First-principles data

According to GGA-PBEsol, a Pb-for-Si substitution in Cu4Nb5Si4 (space group I4/m) (1-in-12 replacement) (remark: doubtful: two programs disagree under PBEsol) has a substitution energy of 3.42 eV.
According to DFT-LDA, the (110) facet of AlRu2Si (space group P4/mmm) (slab thickness = 8.3 Å) (remark: doubtful: it includes the strain energy of another functional's geometry) has a surface energy of 2.52 J/m2.
At the optB88-vdW level, a W-for-Y substitution in Y3LaCa3Te8 (space group R-3m) (1-in-6 replacement) shows a density of states within about 0.4 eV of the Fermi level of 0.389 states/eV per atom.
According to RS-DDH, a vanadium-for-Nb substitution in ferroelectric NbLiO3 (1-in-8 replacement) has a calculated widest gap near the Fermi level of 4.969 eV and a calculated gap between filled and empty levels of 4.969 eV. Experiment gives undoped NbLiO3 (R3c) an optical gap of 3.78 eV.